Compound & Symmetry & System & Functional & Remark & Result \\
\hline
IrCuAl$_{4}$ & I422, No. 97 & (100) facet, thickness t = 12.1 Å & DFT (LDA) & - & vacuum work function 4.43 eV \\
MoN & P6$_{3}$/mmc, No. 194 & neutral C$_{\mathrm{i}}$, 32-site supercell & DFT (PBE) & - & DOS within ~0.4 eV of E$_{F}$ 0.413 states/eV per atom \\
PdAu$_{2}$ & I4/mmm, No. 139 & - & WC & doubtful & DOS within ~0.2 eV of E$_{F}$ 0.393 states/eV per atom \\
ZrWN2 & P-6m2 & - & DFT (PBEsol) & - & unit-cell parameter a 3.637 Å; c 4.378 Å; calculated density 10.04 g/cc; average nearest-neighbor distance ⟨d$_{NN}$⟩ 2.100 Å; minimum nearest-neighbour distance 2.100 Å \\